Computed values

A thin film exposing the (100) face of ScRhPtIn (thickness ≈ 11 Å, Sn substituted for the outermost In) was studied in PBEsol (remark: doubtful), where its density of states within about 0.2 eV of the Fermi level equals 0.478 states/eV per atom. Within HSE06, Nb2MoNi (space group P4/mmm) is found to have a density of states within about 0.2 eV of the Fermi level of 0.686 states/eV per atom and a mean Fermi velocity of 3.922 10⁵ m/s.